At the r²SCAN level, ZnSiF6 (R-3) shows a modulus of rigidity of 39 GPa and a Young's modulus of 88 GPa. According to r²SCAN, hafnium sulphate (Hf(SO4)2) (Pnma, orthorhombic) has a modulus of rigidity of 45 GPa and a Young's modulus of 116 GPa. According to r2SCAN+rVV10, Ba4Sn2Bi5 (P2/m, monoclinic) has a modulus of rigidity of 17 GPa and a Young's modulus of 45 GPa. At the r²SCAN level, anti-bixbyite trimagnesium dinitride shows a modulus of rigidity of 86 GPa and a Young's modulus of 207 GPa. According to r²SCAN, PdCu7 (Fm-3m, cubic) has a modulus of rigidity of 61 GPa and a Young's modulus of 163 GPa. At the GGA-PBEsol level, rock-salt zirconium(III) nitride shows a modulus of rigidity of 161 GPa and a Young's modulus of 404 GPa. Measurements on it find a shear modulus of 160 GPa and a Young's modulus of 510 GPa (fcc). According to r²SCAN, TiTaTc2 (Fm-3m) has a modulus of rigidity of 106 GPa and a Young's modulus of 277 GPa. According to r²SCAN, sodium aluminum tetrafluoride (NaAlF4) (Cmcm, orthorhombic) has a modulus of rigidity of 45 GPa and a Young's modulus of 112 GPa. According to r2SCAN+rVV10, Ba3Si4P6 (P21/m) has a modulus of rigidity of 36 GPa and a Young's modulus of 89 GPa. At the r2SCAN+U level, Cs2KCuF6 (Fm-3m, cubic) shows a modulus of rigidity of 20 GPa and a Young's modulus of 53 GPa. At the r²SCAN level, A15 Nb3Os shows a modulus of rigidity of 95 GPa and a Young's modulus of 252 GPa. At the r²SCAN level, Hf2Nb2C3 (R-3m, rhombohedral) shows a modulus of rigidity of 152 GPa and a Young's modulus of 376 GPa. According to GGA-PBEsol, Pd2CuCd (P4/mmm, tetragonal) has a modulus of rigidity of 46 GPa and a Young's modulus of 126 GPa. According to r²SCAN, Fe4Co3 (R-3m) has a modulus of rigidity of 107 GPa and a Young's modulus of 273 GPa. According to r²SCAN, SrLaZn10 (Pmmm) has a modulus of rigidity of 40 GPa and a Young's modulus of 102 GPa. At the r²SCAN level, ZrTi2O (Cmmm) shows a modulus of rigidity of 98 GPa and a Young's modulus of 242 GPa. According to r²SCAN, MgSi23 (Pm-3n, cubic) has a modulus of rigidity of 50 GPa and a Young's modulus of 124 GPa. According to r2SCAN+rVV10, BaPd2Ga (Pmmn) has a modulus of rigidity of 20 GPa and a Young's modulus of 54 GPa. According to r²SCAN, Ta3W4 (I4/mmm, tetragonal) has a modulus of rigidity of 113 GPa and a Young's modulus of 297 GPa. According to r²SCAN, Cu2GeTe2S (Imm2, orthorhombic) has a modulus of rigidity of 26 GPa and a Young's modulus of 68 GPa. According to r²SCAN, TaGeSi (P3212) has a modulus of rigidity of 137 GPa and a Young's modulus of 327 GPa. At the r²SCAN level, Ag2HgSiS4 (I-42m, tetragonal) shows a modulus of rigidity of 17 GPa and a Young's modulus of 46 GPa. According to r²SCAN, α-zirconium sulphate has a modulus of rigidity of 41 GPa and a Young's modulus of 106 GPa. According to r2SCAN+rVV10, Hf2PSe2 (R-3m) has a modulus of rigidity of 33 GPa and a Young's modulus of 82 GPa.